Compound, Method, Remark, Result
single Mg dopant replacing a host atom 5.2 Å under the Rh(110) surface, r2SCAN+rVV10 on rescaled rev-vdW-DF2 geometries, the same calculation in rev-vdW-DF2 missed its lab check on pure metals, E_f(Mg_Rh) with respect to solid Mg and Rh -0.83 eV
the gas-phase ion-pair formation e⁻ + Ge(O)H2 → GeH2⁺ (as loosely held pieces) + O⁻ + e⁻, CCSD(T)//ωB97X-D3(BJ), not checked against measurements, "Eth (thermochemical, 0 K) 12.12 eV"